{"compound": "amorphous SiO₂ film surface with an areal OH density of 4.1/nm²", "system": "reaction O-[C3H9Si]* + Mo(NMe2)4 → O-Mo(NMe2)3* + [C3H9Si]NMe2 (Mo(NMe2)4 = tetrakis(dimethylamido)molybdenum) at a full inhibitor layer of (dimethylamino)trimethylsilane (bound by SiMe3(NMe2) + H* → SiC3H9* + C2H7N; 2.8 per nm²), less one molecule per cell,, supercell area of 1.45 nm²", "method": "HSE06-D3(BJ)//r2SCAN+rVV10", "remark": "not checked against measurements; one patch of a glass that a learned potential made; the slab has a lower form", "reaction energy with the products still adsorbed, referenced to the separated reactants [eV]": 1.33}
{"compound": "HfO₂(1̄11) (monoclinic, clean surface)", "system": "ordered monolayer of the carboxylic acid C11H5F17O2 (R-COOH → RCOO* + H*, R = 1H,1H,2H,2H-perfluorodecyl, H* on a surface anion)", "method": "r2SCAN+rVV10 on rev-vdW-DF2 geometries", "remark": "not checked against measurements; a small difference, which magnifies errors", "energy change per molecule added on taking the packing density from 2.29 to 3.44 per nm² (negative if energy is released) [eV]": -2.9}
{"compound": "InGaZnO₄ (amorphous, low density, 5.24 g/cm³)", "system": "O atom (bonded to 3 In and 1 Zn; 2.81 Å from the defect) at an O vacancy holding one H (charge +1; as H on metal; the missing O was bonded to 2 In and 1 Zn; nearest metals In at 2.0 Å, In at 2.1 Å, Zn at 2.2 Å, Zn at 3.1 Å and Ga at 3.2 Å)", "method": "DFT (r2SCAN)", "remark": "such values missed their lab check; a learned potential made the glass", "¹⁷O NMR quadrupolar coupling parameter C_Q [MHz]": 2.27, "EFG tensor asymmetry": 0.73}
{"compound": "CCHCHC(C)C/Ru(0001)", "method": "RPBE//rev-vdW-DF2", "remark": "the same calculation in rev-vdW-DF2 missed its lab check", "reaction energy of formation from gaseous CH₄ and gaseous H₂ [eV]": 8.52}